Computed values

We ran a learned potential, on a structure that the potential relaxed and DFT didn't on Lu3 Pt3 Ti2 in P6_3/mcm and found that its mean atomic volume of the structure optimised with a machine-learned potential and not with DFT is 19.20 A^3/atom, its MLFF formation energy E_form of the MLFF-optimised structure without DFT re-optimisation is -0.973 eV atom⁻¹ and its MLIP energy above competing phases (MLIP-relaxed structure, no DFT relaxation) is 32 meV/atom. We ran HSE06 on K2ZnS2 in Ibam and found that its formation energy per atom is -1.19 eV atom⁻¹. When In3 Pd2 Tm3 in P-62m is calculated with r2SCAN, the formation energy per atom is -0.83 eV atom⁻¹. We ran r²SCAN+rVV10 on a Bi3 C2 Ti4(001) slab in Immm and found that its surface formation energy is 0.13 J m-2. We ran r2SCAN on Cu1 Na1 Se1 Sn1 Te1 in Pnma and found that its calculated bandgap is 0.85 eV. We ran r2SCAN on IrB2 in P63/mmc and found that its formation energy per atom is -0.06 eV atom⁻¹. When the (01-14) surface of Zr9O2N4 in P-3c1 is calculated with r2SCAN, the surface formation energy is 2.12 J m-2. We ran r2SCAN on lanthanum oxyorthosilicate in Cmc2_1 and found that its formation energy per atom is -3.50 eV atom⁻¹.